DFT results

[BSE on r2SCAN] Bi2OI4 [P-1], element: O: E_CBM − E_peak for the first O K-edge XANES peak (BSE) = -1.0 eV, X-ray linear dichroism (XLD) at the oxygen K edge = 3.43 Mb
[BSE on r2SCAN] CaP3NOF18 [P1], element: O: E_CBM − E_peak for the first O K-edge XANES peak (BSE) = 8.8 eV, X-ray linear dichroism (XLD) at the oxygen K edge = 15.63 Mb
[BSE on r2SCAN] Ga3OCl4 [P-1], element: O: E_CBM − E_peak for the first O K-edge XANES peak (BSE) = 0.9 eV, X-ray linear dichroism (XLD) at the oxygen K edge = 5.34 Mb
[BSE on r2SCAN] Ga2OCl4 [P-1], element: O: E_CBM − E_peak for the first O K-edge XANES peak (BSE) = 0.8 eV, X-ray linear dichroism (XLD) at the oxygen K edge = 5.04 Mb